Relaxed structures from a DFT study of a Ga vacancy near the interface of SiO2 on the polar faces of GaN

They can include metastable forms and reference structures, such as a clean host or a free molecule. Learned potentials proposed many of the starting structures, and made any amorphous part.

A periodic cell (Ga78H6N75O73Si33, charge +2, net moment 1 μB), relaxed in HSE06:
265
Lattice="11.4786 0 0 -0.4415 11.4701 0 0.483 -0.349 25.1699" pbc="T T T"
N 8.609 7.203 0.496
N 5.63 7.886 0.478
N 9.403 4.149 0.662
N 6.276 4.906 0.671
N 0.149 6.507 0.681
N 1.056 3.508 0.824
N 3.241 5.813 0.778
N 10.827 9.572 0.85
N 7.768 10.348 0.83
N 1.954 0.524 0.868
N 10.382 1.165 0.882
N 7.206 1.887 0.852
N 4.143 2.766 0.936
N 3.942 10.076 0.904
N 4.496 11.105 0.981
Ga 11.121 4.742 1.347
Ga 8.067 5.445 1.252
Ga 10.312 7.748 1.325
Ga 7.185 8.522 1.314
Ga 9.015 2.408 1.419
Ga 2.812 4.037 1.441
Ga 5.065 6.317 1.368
Ga 6.886 0.104 1.471
Ga 0.584 1.768 1.512
Ga 5.927 3.219 1.492
Ga 1.806 6.827 1.512
Ga 0.963 10.309 1.508
Ga 9.493 10.885 1.517
Ga 3.636 1.067 1.58
N 8.093 5.508 3.225
N 11.173 4.749 3.301
N 5.028 6.286 3.301
N 10.287 7.795 3.278
N 7.221 8.548 3.262
N 6.78 0.141 3.372
N 0.614 1.706 3.42
N 8.98 2.441 3.359
N 5.903 3.219 3.4
N 2.8 4.017 3.364
N 1.9 7.072 3.356
N 1.053 10.111 3.363
N 9.447 10.855 3.422
N 3.696 0.951 3.456
N 4.132 9.346 3.457
Ga 7.217 1.929 4.033
Ga 1.03 3.509 4.023
Ga 9.399 4.247 3.967
Ga 6.348 5.028 3.988
Ga 3.285 5.795 4.005
Ga 0.109 6.529 4.001
Ga 8.518 7.277 3.954
Ga 5.427 8.096 3.969
Ga 2.432 8.862 4.021
Ga 10.753 9.551 4.022
Ga 7.658 10.31 4.011
Ga 1.929 0.432 4.083
Ga 10.312 1.186 4.051
Ga 4.132 2.749 4.073
Ga 4.568 11.066 4.054
N 1.02 3.483 5.941
N 9.394 4.256 5.908
N 6.332 5.015 5.926
N 3.257 5.785 5.926
N 0.14 6.529 5.928
N 8.53 7.288 5.907
N 10.763 9.573 5.943
N 7.657 10.335 5.946
N 1.909 0.406 5.989
N 10.308 1.18 5.98
N 7.198 1.937 5.952
N 4.104 2.732 5.992
N 5.468 8.049 5.95
N 2.346 8.844 5.97
N 4.573 11.134 6.001
Ga 6.784 0.15 6.614
Ga 3.679 0.924 6.617
Ga 0.606 1.7 6.622
Ga 8.96 2.469 6.566
Ga 5.891 3.241 6.599
Ga 2.768 4.022 6.605
Ga 11.161 4.737 6.577
Ga 8.077 5.521 6.615
Ga 5.02 6.287 6.619
Ga 1.926 7.053 6.561
Ga 10.281 7.803 6.589
Ga 7.212 8.554 6.617
Ga 4.141 9.323 6.599
Ga 1.03 10.095 6.649
Ga 9.429 10.838 6.59
N 3.656 0.919 8.549
N 8.94 2.465 8.484
N 5.866 3.241 8.531
N 2.729 4.023 8.529
N 11.153 4.722 8.505
N 1.942 7.047 8.475
N 10.278 7.805 8.524
N 9.451 10.824 8.524
N 6.79 0.151 8.555
N 0.618 1.685 8.559
N 8.05 5.516 8.572
N 5.008 6.275 8.568
N 7.222 8.565 8.569
N 4.147 9.323 8.574
N 1.028 10.105 8.601
Ga 0.173 6.527 9.049
Ga 10.281 1.185 9.057
Ga 4.066 2.745 9.098
Ga 7.184 1.958 9.166
Ga 0.989 3.473 9.235
Ga 9.385 4.229 9.168
Ga 3.234 5.782 9.22
Ga 8.528 7.288 9.238
Ga 5.478 8.034 9.239
Ga 2.356 8.803 9.174
Ga 7.692 10.35 9.207
Ga 4.564 11.14 9.15
Ga 1.921 0.41 9.273
Ga 6.283 4.997 9.282
Ga 10.758 9.552 9.251
N 10.244 1.193 10.927
N 0.229 6.527 10.911
N 3.995 2.774 10.971
N 7.136 1.965 11.104
N 9.365 4.212 11.1
N 3.24 5.775 11.133
N 2.391 8.804 11.114
N 7.753 10.376 11.145
N 4.544 11.161 11.121
N 0.906 3.439 11.245
N 8.521 7.272 11.206
N 1.938 0.416 11.318
N 6.225 4.968 11.288
N 5.495 8.058 11.253
N 10.793 9.491 11.268
Ga 4.143 9.353 11.496
Ga 6.806 0.168 11.722
Ga 0.444 1.581 11.733
Ga 8.93 2.421 11.7
Ga 5.73 3.129 11.742
Ga 11.111 4.851 11.652
Ga 10.356 7.602 11.71
Ga 9.546 10.913 11.714
Ga 3.762 1.058 11.756
Ga 2.728 4.011 11.821
Ga 8.029 5.456 11.808
Ga 1.908 7.008 11.818
Ga 7.28 8.624 11.907
Ga 1.101 10.034 11.925
Ga 4.916 6.281 12.005
O 10.626 6.042 13.104
O 10.941 0.317 13.216
O 4.89 2.044 13.204
H 2.741 3.95 13.349
H 1.698 6.92 13.331
O 8.929 1.98 13.455
O 6.178 11.279 13.45
O 8.183 5.303 13.595
O 7.411 8.934 13.697
O 1.446 9.69 13.656
O 4.742 6.418 13.828
Si 9.805 0.915 14.28
Si 9.6 5.567 14.287
Si 7.056 10.344 14.41
Si 4.939 2.404 14.807
O 8.464 11.121 14.774
O 6.03 3.614 14.919
O 3.533 10.587 14.912
O 10.127 4.233 15.007
Si 2.344 9.468 14.952
O 3.076 8.035 15.064
Si 3.893 6.646 15.182
O 3.474 2.857 15.31
O 9.598 6.795 15.342
O 2.809 5.433 15.379
O 10.56 1.658 15.499
O 5.41 1.167 15.714
O 0.958 3.472 15.732
O 6.074 10.211 15.711
Si 2.48 3.96 15.948
Si 4.709 11.055 15.925
Si 10.87 3.178 15.97
O 7.35 5.766 16.094
Si 6.751 4.247 16.223
O 1.45 9.682 16.269
Si 8.478 6.885 16.487
O 4.767 6.723 16.593
O 8.091 8.452 16.694
O 7.866 3.213 16.763
O 10.358 9.876 16.763
O 5.606 4.376 17.366
Si 0.345 9.57 17.397
O 4.164 10.836 17.438
O 10.323 3.306 17.511
O 2.665 3.981 17.536
Si 8.917 9.62 17.455
O 7.993 10.926 17.695
Si 5.238 5.866 17.904
O 9.065 6.432 17.927
Si 8.802 3.139 18.089
O 0.35 8.074 18.053
O 0.708 10.699 18.522
O 6.556 6.353 18.772
Si 4.792 -0.095 18.936
O 8.581 1.75 18.887
Si 2.692 4.807 18.898
Si 7.92 0.288 18.989
O 4.016 5.742 18.959
O 9.338 9.192 18.974
O 6.33 0.341 19.12
O 8.332 4.293 19.138
O 1.386 5.757 19.051
Si 8.097 5.896 19.107
O 3.889 1.214 19.244
Si 0.886 7.26 19.338
O 2.177 8.096 19.851
O 3.955 10.133 19.946
Si 1.022 -0.178 20.016
O 2.752 3.648 20.017
O 1.494 1.353 20.199
Si 2.954 2.073 20.256
Si 9.325 10.057 20.333
O 7.965 10.95 20.351
O 8.592 6.531 20.514
O 11.208 7.159 20.489
O 10.536 11.108 20.51
Si 2.728 9.357 20.658
O 1.541 10.405 20.985
Si 9.795 7.33 21.233
O 9.4 8.894 21.443
O 3.678 2.049 21.709
O 5.653 0.348 22.056
O 3.155 8.781 22.126
Si 4.812 1.561 22.716
Ga 5.944 10.352 22.691
O 9.867 6.768 22.801
O 5.69 8.622 23.031
O 0.883 7.695 23.248
O 5.653 2.799 23.396
Si 2.254 8.491 23.426
O 8.473 4.161 23.49
O 2.385 5.22 23.534
O 7.313 6.378 23.502
O 1.308 0.852 23.637
O 9.992 2.112 23.598
O 11.161 4.505 23.557
O 4.994 6.051 23.613
O 7.26 10.994 23.715
Ga 0.699 5.953 23.825
O 8.285 8.569 23.82
O 9.92 10.577 23.836
O 3.965 0.766 23.924
Ga 6.735 4.247 23.916
Si 8.759 7.036 23.937
Si 9.895 3.648 24.008
Si 6.022 7.346 23.957
Ga 11.033 0.767 24.085
O 2.046 9.934 24.156
Si 2.537 0.094 24.275
Si 3.527 5.991 24.29
Si 8.467 10.097 24.253
O 3.103 7.586 24.539
H 7.69 1.501 25
H 1.55 3.128 24.973
H 11.28 9.323 25.003
H 4.676 2.384 25.09

A periodic cell (Ga78H6N75O73Si33, charge +1), relaxed in HSE06:
265
Lattice="11.4786 0 0 -0.4415 11.4701 0 0.483 -0.349 25.1699" pbc="T T T"
N 8.598 7.209 0.509
N 5.626 7.905 0.468
N 4.147 9.958 0.519
N 9.432 4.174 0.681
N 6.261 4.92 0.706
N 0.192 6.503 0.711
N 3.213 5.927 0.835
N 7.782 10.374 0.849
N 4.687 10.873 0.8
N 1.977 0.315 0.896
N 10.386 1.161 0.9
N 7.228 1.93 0.872
N 1.079 3.45 0.861
N 10.795 9.563 0.868
N 4.112 2.779 0.968
Ga 8.071 5.447 1.258
Ga 10.336 7.738 1.315
Ga 7.209 8.525 1.311
Ga 9.068 2.448 1.436
Ga 11.187 4.766 1.369
Ga 5.042 6.34 1.394
Ga 0.623 1.658 1.511
Ga 5.911 3.234 1.514
Ga 2.78 4.151 1.466
Ga 1.852 7.349 1.481
Ga 1.204 9.811 1.492
Ga 9.57 10.859 1.53
Ga 7.071 0.192 1.571
Ga 3.463 1.152 1.643
N 8.104 5.509 3.241
N 11.19 4.74 3.327
N 5.04 6.296 3.329
N 10.301 7.789 3.292
N 7.231 8.553 3.268
N 6.802 0.154 3.415
N 0.637 1.693 3.429
N 8.997 2.445 3.379
N 5.917 3.224 3.423
N 2.817 4.017 3.389
N 1.921 7.058 3.427
N 1.049 10.101 3.438
N 9.454 10.857 3.441
N 3.709 0.948 3.466
N 4.135 9.35 3.466
Ga 1.044 3.499 4.024
Ga 9.421 4.257 3.977
Ga 6.36 5.043 3.998
Ga 3.27 5.818 4.008
Ga 0.155 6.532 3.992
Ga 8.543 7.28 3.954
Ga 5.433 8.106 3.978
Ga 10.782 9.551 4.03
Ga 7.689 10.299 4.034
Ga 1.912 0.379 4.09
Ga 10.333 1.182 4.057
Ga 7.238 1.956 4.065
Ga 4.145 2.761 4.084
Ga 2.423 8.85 4.055
Ga 4.575 11.056 4.055
N 9.41 4.257 5.927
N 6.352 5.021 5.943
N 3.283 5.788 5.947
N 0.153 6.534 5.946
N 8.543 7.291 5.919
N 1.929 0.415 6.012
N 10.328 1.185 5.997
N 7.224 1.947 5.981
N 4.13 2.734 6.003
N 1.038 3.485 5.956
N 5.489 8.059 5.967
N 2.376 8.851 6.02
N 10.77 9.577 5.971
N 7.676 10.339 5.969
N 4.595 11.142 6.008
Ga 6.804 0.156 6.622
Ga 3.698 0.929 6.614
Ga 0.625 1.705 6.63
Ga 8.989 2.474 6.588
Ga 5.913 3.251 6.61
Ga 2.792 4.032 6.596
Ga 11.179 4.751 6.573
Ga 8.097 5.527 6.625
Ga 5.038 6.294 6.623
Ga 1.944 7.055 6.564
Ga 10.298 7.804 6.592
Ga 7.232 8.556 6.627
Ga 4.162 9.329 6.61
Ga 1.045 10.095 6.648
Ga 9.45 10.845 6.606
N 8.969 2.465 8.515
N 5.894 3.249 8.547
N 2.765 4.038 8.524
N 11.167 4.739 8.51
N 1.961 7.054 8.49
N 10.293 7.814 8.536
N 9.468 10.841 8.548
N 6.814 0.16 8.566
N 3.684 0.93 8.551
N 0.639 1.698 8.588
N 8.075 5.519 8.591
N 5.037 6.287 8.58
N 7.245 8.572 8.585
N 4.174 9.332 8.592
N 1.046 10.111 8.611
Ga 10.303 1.187 9.097
Ga 4.092 2.756 9.093
Ga 0.19 6.543 9.053
Ga 4.589 11.15 9.15
Ga 1.956 0.408 9.249
Ga 7.208 1.962 9.181
Ga 1.024 3.514 9.195
Ga 9.409 4.232 9.186
Ga 3.261 5.798 9.217
Ga 8.55 7.295 9.248
Ga 2.378 8.811 9.175
Ga 7.711 10.356 9.221
Ga 6.306 5.008 9.29
Ga 5.502 8.044 9.25
Ga 10.774 9.56 9.253
N 0.247 6.545 10.921
N 10.301 1.195 10.995
N 4.022 2.789 10.968
N 7.165 1.966 11.124
N 9.392 4.205 11.127
N 3.271 5.799 11.133
N 2.411 8.823 11.122
N 4.563 11.178 11.113
N 0.958 3.506 11.202
N 8.54 7.279 11.223
N 7.766 10.383 11.157
N 1.972 0.428 11.324
N 6.246 4.981 11.303
N 5.514 8.07 11.271
N 10.809 9.495 11.251
Ga 4.165 9.373 11.5
Ga 0.546 1.674 11.562
Ga 6.823 0.168 11.739
Ga 5.758 3.14 11.739
Ga 11.131 4.876 11.655
Ga 10.375 7.624 11.709
Ga 3.795 1.072 11.753
Ga 8.958 2.414 11.75
Ga 2.773 4.042 11.812
Ga 8.052 5.462 11.816
Ga 1.931 7.026 11.819
Ga 9.553 10.892 11.77
Ga 7.296 8.634 11.924
Ga 1.097 10.04 11.919
Ga 4.936 6.3 12.02
O 10.645 6.038 13.123
O 4.894 2.051 13.198
H 2.756 3.954 13.339
H 1.732 6.894 13.33
O 10.737 0.038 13.36
O 6.094 11.185 13.437
O 8.869 1.899 13.481
O 8.194 5.297 13.604
O 1.381 9.62 13.643
O 7.429 8.923 13.722
O 4.715 6.425 13.846
Si 9.697 0.817 14.347
Si 9.613 5.552 14.295
Si 6.966 10.296 14.451
Si 4.93 2.402 14.799
O 6.015 3.613 14.921
Si 2.28 9.451 14.943
O 3.431 10.61 14.881
O 10.129 4.2 14.992
O 8.261 11.153 14.963
O 3.045 8.036 15.099
Si 3.861 6.642 15.2
O 3.468 2.85 15.316
O 2.781 5.419 15.394
O 9.595 6.766 15.366
O 10.521 1.615 15.499
O 5.405 1.144 15.671
O 0.945 3.421 15.73
O 5.926 10.113 15.699
Si 4.621 11.047 15.893
Si 10.851 3.131 15.957
Si 2.458 3.939 15.958
O 7.32 5.765 16.093
Si 6.73 4.246 16.228
O 1.379 9.681 16.251
Si 8.453 6.876 16.488
O 4.733 6.707 16.614
O 8.046 8.438 16.678
O 10.282 9.901 16.732
O 7.848 3.215 16.762
O 5.582 4.363 17.37
Si 0.264 9.575 17.369
Si 8.848 9.63 17.431
O 4.065 10.901 17.403
O 10.307 3.284 17.5
O 2.632 3.96 17.549
O 7.895 10.908 17.69
Si 5.206 5.846 17.922
O 9.028 6.43 17.933
O 0.248 8.065 17.997
Si 8.788 3.129 18.084
O 0.629 10.706 18.491
O 6.526 6.326 18.791
Si 4.731 -0.036 18.895
O 8.561 1.736 18.873
Si 2.643 4.797 18.908
O 9.283 9.209 18.948
Si 7.86 0.292 18.979
O 3.981 5.715 18.973
O 1.341 5.762 19.017
O 6.271 0.393 19.084
O 8.323 4.281 19.136
Si 8.075 5.884 19.12
O 3.84 1.272 19.228
Si 0.83 7.271 19.278
O 2.136 8.13 19.696
O 3.903 10.175 19.866
Si 0.963 -0.182 19.995
O 2.683 3.654 20.047
O 1.452 1.342 20.202
Si 2.905 2.077 20.284
Si 9.266 10.064 20.316
O 7.896 10.947 20.339
O 8.582 6.516 20.52
O 11.18 7.196 20.457
Si 2.689 9.363 20.547
O 10.474 11.119 20.486
O 1.486 10.375 20.927
Si 9.778 7.341 21.233
O 9.346 8.899 21.418
O 3.643 2.011 21.727
O 3.184 8.738 21.951
O 5.601 0.296 22.053
Si 4.785 1.522 22.741
Ga 5.922 10.301 22.669
O 9.874 6.815 22.799
O 5.708 8.552 22.984
O 0.988 7.604 23.199
Si 2.352 8.422 23.292
O 5.63 2.759 23.407
O 8.415 4.116 23.55
O 11.11 4.566 23.537
O 7.358 6.407 23.496
O 10.035 2.143 23.609
O 2.426 5.093 23.608
O 1.334 0.79 23.698
O 5.112 5.848 23.669
O 7.184 10.967 23.749
O 8.311 8.603 23.849
O 9.866 10.645 23.789
Ga 6.657 4.27 23.939
Ga 0.762 5.911 23.908
Si 6.028 7.293 23.946
O 3.972 0.738 23.972
Si 9.881 3.675 24.027
Si 8.783 7.072 23.951
O 2.15 9.873 24.001
Ga 11.052 0.785 24.11
O 3.351 7.526 24.234
Si 2.56 -0.008 24.307
Si 3.582 5.906 24.302
Si 8.45 10.135 24.267
H 7.707 1.525 25.022
H 1.589 3.087 25.01
H 11.289 9.3 25.021
H 4.63 2.377 25.121

A periodic cell (Ga78H6N75O73Si33, charge +1, net moment 2 μB), relaxed in HSE06:
265
Lattice="11.4786 0 0 -0.4415 11.4701 0 0.483 -0.349 25.1699" pbc="T T T"
N 8.599 7.179 0.513
N 5.603 7.862 0.487
N 9.408 4.142 0.683
N 6.27 4.889 0.697
N 0.143 6.5 0.696
N 1.052 3.492 0.839
N 3.228 5.79 0.801
N 7.736 10.339 0.836
N 4.599 11.25 0.84
N 1.947 0.49 0.886
N 10.377 1.15 0.911
N 7.235 1.896 0.88
N 10.784 9.553 0.861
N 4.134 2.738 0.975
Ga 8.057 5.429 1.261
Ga 10.29 7.729 1.334
Ga 7.149 8.526 1.309
Ga 9.017 2.401 1.438
Ga 11.122 4.731 1.355
Ga 5.059 6.296 1.377
Ga 6.832 0.098 1.472
Ga 3.701 0.96 1.541
Ga 0.588 1.75 1.521
Ga 5.923 3.192 1.497
Ga 2.813 4.004 1.455
Ga 1.801 6.812 1.522
Ga 0.881 10.318 1.53
Ga 9.444 10.873 1.522
N 8.087 5.496 3.241
N 11.17 4.739 3.314
N 5.02 6.271 3.315
N 10.277 7.782 3.291
N 7.209 8.538 3.269
N 6.785 0.137 3.392
N 3.694 0.931 3.445
N 0.61 1.694 3.433
N 8.982 2.435 3.383
N 5.901 3.206 3.415
N 2.792 4.005 3.382
N 1.891 7.059 3.368
N 4.118 9.331 3.445
N 1.034 10.097 3.374
N 9.437 10.843 3.434
Ga 7.214 1.916 4.037
Ga 1.025 3.497 4.028
Ga 9.394 4.239 3.974
Ga 6.34 5.013 3.99
Ga 3.278 5.782 4.009
Ga 0.101 6.519 4.005
Ga 8.503 7.268 3.954
Ga 5.414 8.088 3.959
Ga 2.425 8.852 4.014
Ga 10.737 9.538 4.029
Ga 7.645 10.304 4.01
Ga 4.566 11.05 4.02
Ga 1.936 0.424 4.075
Ga 10.309 1.174 4.053
Ga 4.126 2.722 4.059
N 9.391 4.249 5.92
N 6.326 5.007 5.935
N 3.251 5.776 5.934
N 0.134 6.521 5.938
N 8.523 7.28 5.914
N 1.906 0.396 5.989
N 10.305 1.17 5.989
N 7.195 1.931 5.964
N 4.099 2.72 5.991
N 1.014 3.474 5.95
N 5.461 8.041 5.953
N 2.339 8.835 5.972
N 10.756 9.563 5.953
N 7.653 10.325 5.955
N 4.569 11.122 5.994
Ga 6.776 0.141 6.606
Ga 3.679 0.911 6.607
Ga 0.604 1.69 6.618
Ga 8.956 2.461 6.566
Ga 5.884 3.231 6.594
Ga 2.766 4.01 6.601
Ga 11.157 4.729 6.579
Ga 8.071 5.513 6.615
Ga 5.015 6.28 6.616
Ga 1.922 7.046 6.56
Ga 10.274 7.794 6.59
Ga 7.205 8.547 6.613
Ga 4.135 9.318 6.588
Ga 1.025 10.087 6.643
Ga 9.422 10.83 6.59
N 3.653 0.912 8.547
N 8.938 2.46 8.488
N 5.861 3.236 8.532
N 2.726 4.016 8.53
N 11.151 4.716 8.511
N 1.939 7.042 8.477
N 10.274 7.8 8.529
N 9.447 10.818 8.528
N 6.786 0.145 8.555
N 0.616 1.678 8.561
N 8.047 5.511 8.576
N 5.004 6.27 8.571
N 7.218 8.559 8.571
N 4.143 9.317 8.574
N 1.024 10.099 8.602
Ga 0.17 6.522 9.045
Ga 10.279 1.179 9.054
Ga 4.063 2.737 9.092
Ga 4.561 11.134 9.143
Ga 7.18 1.952 9.16
Ga 0.987 3.467 9.232
Ga 9.382 4.224 9.167
Ga 3.23 5.776 9.217
Ga 8.523 7.283 9.236
Ga 5.474 8.03 9.233
Ga 2.352 8.798 9.169
Ga 10.755 9.547 9.249
Ga 7.688 10.344 9.202
Ga 1.919 0.405 9.267
Ga 6.279 4.99 9.278
N 10.242 1.19 10.926
N 0.228 6.524 10.908
N 3.993 2.77 10.969
N 7.135 1.962 11.101
N 9.363 4.211 11.101
N 3.237 5.771 11.133
N 2.388 8.802 11.113
N 7.752 10.373 11.143
N 4.543 11.158 11.12
N 0.903 3.436 11.245
N 8.519 7.27 11.206
N 1.937 0.413 11.315
N 6.223 4.965 11.287
N 5.493 8.055 11.251
N 10.793 9.489 11.272
Ga 4.141 9.349 11.49
Ga 11.109 4.85 11.647
Ga 6.805 0.165 11.715
Ga 3.76 1.054 11.749
Ga 0.442 1.578 11.733
Ga 8.928 2.419 11.695
Ga 5.728 3.126 11.738
Ga 10.354 7.6 11.706
Ga 9.545 10.912 11.71
Ga 2.726 4.006 11.818
Ga 8.026 5.455 11.806
Ga 1.905 7.006 11.815
Ga 7.278 8.622 11.904
Ga 1.101 10.033 11.925
Ga 4.916 6.279 11.999
O 10.625 6.051 13.097
O 10.95 0.326 13.212
O 4.895 2.052 13.204
H 2.739 3.942 13.345
H 1.694 6.927 13.328
O 6.63 -0.18 13.447
O 8.935 1.987 13.452
O 8.184 5.311 13.594
O 7.412 8.938 13.694
O 1.454 9.712 13.66
O 4.753 6.424 13.822
Si 9.812 0.923 14.276
Si 9.602 5.577 14.282
Si 7.064 10.351 14.407
Si 4.95 2.418 14.805
O 8.476 11.123 14.762
O 6.036 3.633 14.909
O 3.541 10.606 14.917
O 10.139 4.241 14.989
O 3.091 8.052 15.043
Si 2.354 9.485 14.954
Si 3.899 6.659 15.172
O 3.486 2.873 15.309
O 9.606 6.803 15.337
O 2.809 5.45 15.355
O 10.566 1.668 15.493
O 5.425 1.183 15.711
O 0.967 3.479 15.713
O 6.082 10.222 15.705
Si 2.486 3.978 15.934
Si 4.721 11.07 15.93
Si 10.879 3.19 15.959
O 7.349 5.8 16.081
Si 6.758 4.277 16.209
O 1.465 9.68 16.275
Si 8.486 6.908 16.483
O 4.765 6.736 16.585
O 7.884 3.253 16.739
O 8.114 8.477 16.686
O 10.381 9.892 16.774
O 5.613 4.396 17.353
Si 0.366 9.583 17.415
O 4.184 10.847 17.44
O 10.335 3.333 17.496
O 2.664 4.019 17.519
Si 8.936 9.641 17.464
O 8.009 10.946 17.679
Si 5.243 5.883 17.899
O 9.07 6.45 17.92
Si 8.811 3.167 18.072
O 0.37 8.089 18.073
O 0.74 10.711 18.532
O 6.563 6.373 18.758
Si 4.815 -0.093 18.945
O 8.586 1.777 18.852
Si 2.696 4.826 18.893
Si 7.942 0.307 18.983
O 4.023 5.759 18.952
O 9.352 9.208 18.979
O 6.351 0.355 19.114
O 8.338 4.315 19.124
O 1.393 5.774 19.058
Si 8.103 5.92 19.105
O 3.905 1.218 19.231
Si 0.895 7.276 19.365
O 2.185 8.101 19.888
O 3.964 10.129 19.928
Si 1.056 -0.172 20.034
O 2.758 3.655 19.99
O 1.52 1.363 20.202
Si 2.981 2.084 20.25
Si 9.341 10.076 20.345
O 8.026 11.009 20.326
O 8.596 6.547 20.51
O 11.206 7.162 20.501
O 10.577 11.099 20.528
Si 2.761 9.364 20.683
O 1.581 10.422 21.001
Si 9.793 7.343 21.249
O 9.413 8.907 21.449
O 3.724 2.097 21.68
O 5.573 0.287 22.204
O 3.175 8.788 22.153
Si 4.79 1.574 22.75
O 9.859 6.759 22.806
O 5.739 8.518 22.971
O 0.899 7.68 23.249
Ga 5.679 10.332 23.164
O 5.644 2.814 23.418
Si 2.263 8.488 23.445
O 8.468 4.146 23.519
O 7.312 6.331 23.536
O 9.984 2.104 23.616
O 11.154 4.5 23.573
O 2.376 5.206 23.553
O 4.993 5.986 23.644
O 1.25 0.83 23.655
O 7.298 10.999 23.674
Ga 0.695 5.946 23.838
O 8.292 8.54 23.845
Ga 6.721 4.253 23.934
O 9.929 10.534 23.876
O 3.836 0.913 23.95
Si 9.89 3.637 24.03
Si 8.751 7.011 23.953
Si 6.01 7.309 23.96
Ga 10.99 0.74 24.11
O 2.018 9.934 24.152
Si 8.447 10.082 24.244
Si 2.496 0.097 24.289
Si 3.523 5.968 24.312
O 3.107 7.572 24.56
H 7.707 1.492 25.029
H 1.55 3.108 24.987
H 11.229 9.322 25.016
N 4.848 10.221 24.976
H 4.662 2.36 25.129
